1. reaction Ru(PhEt)(chd)* → Ru(PhEt)* + chd* on Ru(10-15) precovered with 1.2 PhEt per nm², 1.69 nm² cell, PhEt: ethylbenzene, chd: 1,3-cyclohexadiene: RPBE//rev-vdW-DF2 (remark: an adsorbate's ring lies on the surface, and has nearly left its metal; close to its periodic image, so may depend on the cell's size) E_TS − E_IS, with the adsorbed reactant as initial state 0.35 eV
2. NbC in Fm-3m, dissolved Au, rich limits set by the pure elements or spontaneous vacancies, ignoring other compounds: r²SCAN (remark: not checked against measurements; this route is in doubt) equilibrium activation energy for diffusion by the interstitial mechanism, relative to its most stable site (Nb-rich limit) 8.00 eV, equilibrium activation energy for diffusion by the interstitial mechanism, relative to its most stable site (C-rich limit) 7.94 eV
3. Cu (copper) in Fm-3m, (111) cleavage with S replacing Cu atoms at the fracture plane, sulfur sheet of 18.09 atoms per nm², i.e. 1 per primitive 1×1 cell, uncharged cell, split between atomic planes separated by 2.06 Å, surface then relaxed with the sulfur on it: r²SCAN E_vac − E_F (of the face with S) 5.20 eV
4. aqueous conversion of [WF4(H2O)2] (octahedral, triplet) to [WF4(H2O)2] (octahedral, singlet): PBE0-D3(BJ)/SMD//B3LYP-D4 with no outer waters (remark: not checked against measurements) change in standard Gibbs free energy at 25 °C 73.1 kJ/mol
5. dissociation of adsorbed O2 into 2 adsorbed O on Rh(111) precovered with 1.9 MeCp per nm², surface cell area 1.57 nm²: r2SCAN+rVV10//rev-vdW-DF2 (remark: the same calculation in rev-vdW-DF2 missed its lab check on clean surfaces' barriers; any barrier to entering the layer is left out; the slab's lower magnetic state isn't used) E_TS − E(gas-phase reactant) -1.79 eV
6. monoclinic zirconium dioxide in P21/c, complex of Hf replacing Zr and Si replacing Zr, charge 0, atom: O with 1 Si at 1.64 Å, 1 Zr at 2.19 Å and 1 Hf at 2.21 Å, 1.6 Å from the defect: r²SCAN net Bader charge on O in the ground state -1.50 e, Bader charge difference Δq of O (defective minus pristine crystal) -0.20 e
7. Pca2₁ Hf0.5Zr0.5O2 with 6.25% Al on cation sites and 3.12% H on anion sites, relaxed lattice parameters and positions (zero stress), one Hf15Zr15Al2O62H2 SQS, no configurational averaging: r²SCAN (remark: not checked against measurements) cell parameter a 5.270 Å, b 5.023 Å, cell parameter c 5.051 Å
8. hydroxylated m-HfO2(-111) with 2.3 terminal OH, 2.3 bridging OH and 2.3 H2O per nm², Al atom (in C2H6Al; bonded to 2 C, and to 2 O of the surface) of the adsorbed product of the step O-H* + AlMe3 → O-AlMe2* + CH4, adsorbed at a surface density of 0.76 × 10¹⁴ per cm²: r2SCAN ΔSCF on r2SCAN+rVV10 geometries (remark: not checked against measurements; the product may have lower forms) aluminum 2p3/2 core-electron binding energy shift (ΔCEBE) from Al bonded to 3 C in an isolated Al(CH₃)₃ molecule -1.50 eV, initial-state effect on the Al 2p3/2 CLBE shift, referenced to Al bonded to 3 C in AlMe3 vapor -0.38 eV, core-hole screening contribution to the Al 2p3/2 BE shift, referenced to Al bonded to 3 C in gaseous Al(CH3)3 -1.12 eV
9. metathesis reaction MoO2Cl2 + BBr3 → MoO2BrCl + BBr2Cl in the gas phase: ωB97M-V//ωB97X-D3(BJ) (remark: not checked against measurements) ΔH_r(T = 298 K) -15.8 kJ/mol, ΔG of reaction at 100 °C and 1 bar -21.1 kJ/mol, ΔG of reaction at 200 °C and 1 bar -22.5 kJ/mol, ΔG of reaction at 300 °C and 1 bar -23.9 kJ/mol, ΔG of reaction at 400 °C and 1 bar -25.3 kJ/mol
10. aqueous-phase attack of the HF2⁻ ion that cleaves the Si–N bond of Si(NH2)3-NH2 (a cluster representing silicon nitride), 1 further explicit water, etchant at 1 mol/L, associative path: r2SCAN-D4/SMD//B3LYP-D4 (remark: this method missed its lab check; with so few waters the barrier may be far off; ωB97M-V's Si-N barriers are far below those from measured etch rates) ΔG‡ at 25 °C (maximum rise in G from the reactants or any prior minimum) 51.6 kJ/mol, log10 of the per-bond transition state theory rate in s⁻¹ at 25 °C in 1 M etchant 3.7
11. amorphous In-Ga oxide (In:Ga = 3:1), O atom (bonded to 2 In and 1 Ga; to 1 In and 2 Ga without the defect; 2.43 Å from the defect) at interstitial H (charge -1; as a hydroxyl; nearest metals Ga at 2.3 Å, In at 2.6 Å, In at 2.8 Å, Ga at 3.0 Å and In at 3.3 Å): LAK on r2SCAN geometries (remark: such values missed their lab check; a learned potential made the glass; the structure isn't a minimum in HSE06; it may ionize in a larger cell; metals trap two of the electrons, and in HSE06 such forms are almost never as stable as charge +1; includes a lasting rearrangement of the glass; the sign means little, as η is near 1) ¹⁷O quadrupole coupling constant (C_Q) 5.09 MHz
12. a-HfO2 on monolayer WS2, O dangling bond (backed by two Hf) (charge -1; 1.2 Å into the amorphous HfO2 from the interface; nearest its centre are O at 0.0 Å, Hf at 2.0 Å and Hf at 2.0 Å) in a stack: PBEsol on HSE06+D3(BJ) geometries (remark: atoms' shifts narrowly missed their lab check; one small model of the interface) defect-induced initial-state ΔE_B(O 1s) for one atom at a distance of 0.0 Å from the defect center -1.66 eV, defect-induced Hf 4f BE shift without final-state effects (one atom 2.0 Å from the defect center, lower signed value of the 2 site types there) -0.64 eV, defect-induced initial-state Hf 4f binding-energy shift for one atom 2.0 Å from the defect center (higher-valued of 2 site types at that distance) -0.50 eV, defect-induced initial-state ΔE_B(O 1s) for one atom at a distance of 2.6 Å from the defect center -0.32 eV, defect-induced O 1s BE shift without final-state effects (one atom 2.7 Å from the defect center, lower signed value of the 2 site types there) -0.31 eV, defect-induced initial-state O 1s binding-energy shift for one atom 2.7 Å from the defect center (higher-valued of 2 site types at that distance) -0.16 eV
13. Zn-substituted C54-TiSi2(131) (one Ti site, 2.8 Å below the Si/Ti-terminated surface), shortest axis a, longest axis c: r2SCAN+rVV10 on rescaled rev-vdW-DF2 geometries (remark: the same calculation in rev-vdW-DF2 missed its lab check on pure metals) E_sub (Zn replacing Ti, solid Zn and Ti as references) 3.55 eV, E_segr from a like site at 4.6 Å depth to this site (negative if exothermic) 0.24 eV
14. (NH2 + H)/Si(100)-(2×1) with one pair on every dimer and all pairs oriented alike along the row, band of the wag of NH2 bonded to Hf and Si (mixed with the C-C stretch of CH3 bonded to C; N-C stretch of CH2 bonded to C and N; one mode per cell) at the reacting site after the step N-H* + Hf(NEtMe)4 → N-Hf(NEtMe)3* + HNEtMe, cell area 1.2 nm²: rev-vdW-DF2 (remark: not checked against measurements; the product may have lower forms) infrared band strength per cell for out-of-plane polarisation 51 km/mol
15. gas-phase electron-impact dissociative ionization FeCl(CO)3 + e⁻ → Cl⁺ + Fe(CO)3 + 2e⁻: CCSD(T)//ωB97X-D3(BJ) (remark: not checked against measurements; some of this molecule's thresholds have a large triples correction; a ground state's spin is unsure; spin-contaminated) thermochemical threshold at 0 K 16.50 eV
16. fluorinated monoclinic ZrO2(-111), with 18.0 F per nm², top Zr atom (originally bonded to 6 F; already out on the surface, 6.4 Å from its lattice site) carrying 4 SCH3 (the surface has 4 F fewer), in a rebuilt form of the surface, 1.33 nm² cell: r2SCAN+rVV10 (remark: a state may be metastable; includes a rearrangement of the surface; the surface has many rebuilt forms, and lower ones may exist; the surface is metastable, as it has a lower form) atomic charge of Zr from Bader analysis 2.28 e, Q_Bader(ligands, total) -1.80 e, displacement of the Zr atom toward the vacuum -0.19 Å, d_min(Zr–surface) 2.25 Å, remaining back-bond count of the Zr atom to the surface 2
17. anatase TiO2 with 1 La for Ti and 1 Cl for O in 16 formula units, lowest arrangement found, stress-free: LDA (remark: the same calculation in r2SCAN+rVV10 missed its lab check; the rutile cell can't hold a distortion that may lower it; these methods wrongly put other TiO2 phases below rutile) relative phase energy E − E(rutile) 16.8 meV per formula unit
18. Zr(NEtMe)4 adsorbed on Ge(100)-(2×1), with one OH and one H on each dimer, and every OH on the same side of the row, coverage 0.39 per nm², reacted: ZrC12H33N4 (with H from the surface, on O): ωB97M-V//r2SCAN+rVV10 (remark: not checked against measurements; other products may be lower) adsorption energy with surface reaction, referenced to the gas-phase molecule (exothermic negative) -2.79 eV
19. Al3Ru2 in I4/mmm, isolated 0.36 nm thick (101) slab, 6-layer slab, Al-terminated on both sides, outermost Al–Al interlayer spacing 0.58 Å before relaxation: PBEsol on rescaled r2SCAN geometries (remark: not checked against measurements; partly reconstructed from the ideal cut) excess energy with respect to bulk at 0 K with metallic aluminum as the reference for surplus atoms 0.833 eV per atom, excess energy per unit nominal surface area at 0 K with metallic aluminum as the reference for surplus atoms 1.79 J/m2
20. Cu_i near the a-Al2O3/a-InGa3Zn2O8 interface, 1.0 Å into the amorphous InGa3Zn2O8 from interface 2, bonded to 4 O at charge +3, bonded to 2 O at charge +1, Fermi level at the VBM of amorphous InGa3Zn2O8, against fcc Cu: HISS (remark: one site in one model; includes a wider rearrangement of the stack; a hybrid's energy for a metal is a doubtful reference; not checked against measurements) formation energy, charge state +1 -2.45 eV
21. dried amorphous SiO2, with strained, exposed Si and 1.4 free OH per nm², reaction O-H* + WF6 → O-WF5* + HF (first ligand exchange), 1.45 nm² cell: transition-state theory on HSE06-D3(BJ)//r2SCAN+rVV10 with a ωB97M-V cluster correction (remark: r2SCAN+rVV10 missed its lab check on barriers; may bind too strongly, as part of the slab is held; one patch of a glass that a learned potential made) log10(k/s⁻¹) from the adsorbed state at 100 °C 0.8, log10(k/s⁻¹) from the adsorbed state at 200 °C 3.1, log10(k/s⁻¹) from the adsorbed state at 300 °C 4.6, log10(k/s⁻¹) from the adsorbed state at 400 °C 5.7
22. In_n (n = 5) on O-precovered Mo(110) (½ ML O in threefold hollows, 2×1 periodicity), lowest total energy among the structures sampled, no cluster-surface reaction: r2SCAN+rVV10 (remark: this method missed its lab check; a larger cell may hold a lower, longer shape) per-atom dissociation energy of the supported cluster into isolated adatoms 0.10 eV, reaction energy for cluster(N) → cluster(N−1) + isolated adatom, all adsorbed 0.14 eV, E_b/n relative to isolated gas-phase atoms (positive = bound) 2.84 eV, E_3 + E_2 − E_N (adsorbed clusters, N the total number of atoms) -0.02 eV
23. TiN(001)/m-ZrO2(010)/TiN(001) (+5.5 O/nm²), N atom (bonded to 4 Ti at 1.99 to 2.19 Å; 3.6 Å from the defect's centre; in the electrode's outer plane) at interstitial O (2.5 Å into the monoclinic ZrO2(010) from the electrode's outer plane) in a stack: r²SCAN (remark: one small model of the interface; includes a wider rearrangement of the stack; atoms move off their sites) ground-state net Bader charge on the nitrogen atom -1.59 e
24. SiOₓ glass (x = 1.5, simulated as Si44O66), one triplet O2 molecule, lowest-energy site in one cell, centered 3.03 Å from the nearest atom of the pristine glass, shortest O–O contact 3.10 Å: r2SCAN+rVV10 (remark: not checked against measurements; the glass is a bond-switching model; the search can miss sites where the gas takes an electron or reacts) solution energy E_sol (gas-phase reference, negative = bound) -0.29 eV, change in zero-point energy on dissolution 0.02 eV
25. TiSi (titanium monosilicide) in Pnma, Ag diffusing by the vacancy mechanism, Ti-site substitution plus Ti vacancy, b < c < a cell convention, element-rich limits at the elemental phases or spontaneous vacancy onset, ignoring other compounds: r²SCAN (remark: this method missed its lab check; diffusion in real samples may be far faster) diffusion activation energy at the equilibrium vacancy concentration under Ti-rich conditions 6.29 eV, diffusion activation energy at the equilibrium vacancy concentration under Si-rich conditions 4.68 eV
26. GaSb (gallium antimonide) in F-43m, Sb PKA, 144-atom simulation box at 0 K, 4 bonded Ga neighbours, knock-on along [0.32 -0.48 1] at 26° to the direction towards one of them, Ga atom 2.4 Å forward along the recoil axis and 1.2 Å off it: r2SCAN molecular dynamics (remark: not checked against measurements; from the kinematics of one head-on collision with a free atom) minimum incident H ion energy to transfer the threshold displacement energy (any surviving defect) 350 eV, minimum incident He ion energy to transfer the threshold displacement energy (any surviving defect) 92.5 eV, minimum incident B ion energy to transfer the threshold displacement energy (any surviving defect) 38.1 eV, minimum incident F ion energy to transfer the threshold displacement energy (any surviving defect) 24.4 eV, minimum incident Ar ion energy to transfer the threshold displacement energy (any surviving defect) 15.3 eV, minimum incident As ion energy to transfer the threshold displacement energy (any surviving defect) 12.1 eV
27. VAl3 in I4/mmm, D022 structure, in shear on (001) along [110], other stresses relaxed: r²SCAN (remark: run without spin, though a magnetic state lies lower at the highest stress) stored elastic energy under 1.4% shear deformation 1.0 meV/atom, stored elastic energy under 3.5% shear deformation 6.4 meV/atom, stored elastic energy under 7% shear deformation 25.2 meV/atom, stored elastic energy under 10.5% shear deformation 55.8 meV/atom, stored elastic energy under 14% shear deformation 97.0 meV/atom, stored elastic energy under 17.5% shear deformation 147.0 meV/atom
28. GaN (gallium(III) nitride), complex of Cd replacing Ga and Sn replacing Ga, charge +1, spin 1/2, about Cs symmetry, nucleus: Ga with 4 N at 1.94 to 1.95 Å, 4.35 Å from the atom with the most spin, mean of 2 alike: r2SCAN on HSE06 geometries C_Q(⁶⁹Ga) 2.77 MHz, local spin population from Voronoi analysis 0.000 electrons
29. bare α-Al2O3(0001), C atom (in C11H10Co2O5; bonded to H, C and 2 Co) of the adsorbed product of the step CCTBA → CO* + C11H10Co2O5* (CCTBA dissociates at its Co-C bond), coverage 0.73 per nm²: PBEsol ΔSCF on r2SCAN+rVV10 geometries (remark: not checked against measurements; the product may have lower forms) core-level C 1s binding-energy shift (relative to C bonded to H, C and 2 Co in gaseous CCTBA) -1.16 eV
30. Mg occupying an interfacial Si site in the coincidence-matched Si-terminated CoSi2(111)/Ta-terminated WC-type TaN(0001) heterostructure, most stable solute position, Γ = 1/0.86 atoms/nm², 7:12 interface supercell, twisted by 10.9°, TaN lattice strained -2.2% and -2.2%: r²SCAN (remark: an idealized interface, with no sites tried inside the TaN) distance between the magnesium solute and its closest cobalt neighbor 2.48 Å, distance between the magnesium solute and its closest silicon neighbor 2.65 Å, net Bader charge of the Mg solute 1.60 e, Voronoi atomic volume of segregated Mg 15.3 Å^3
31. reaction TiCp2* → Ti(Cp)* + (Cp)* on N/Ti-terminated TiN(100): optB88-vdW//rev-vdW-DF2 (remark: the same calculation in rev-vdW-DF2 missed its lab check; the saddle has no imaginary mode on a rigid slab; DFT didn't follow the whole path) E_TS − E_IS, with the adsorbed reactant as initial state 0.48 eV
32. fluorinated anatase TiO2(101), with 5.2 terminal F and 5.2 bridging F per nm², Hf atom (bonded to 4 Cl, and to F of the surface) of intact adsorbed HfCl4, coverage 0.86 per nm²: r2SCAN+rVV10 smallest bonded Hf–Cl distance 2.30 Å, max. Hf-Cl bond distance 2.33 Å, interatomic distance of the Hf-F bond (adsorbate to substrate) 2.37 Å, Δz above the uppermost heavy atom of the adsorbate-free surface 2.3 Å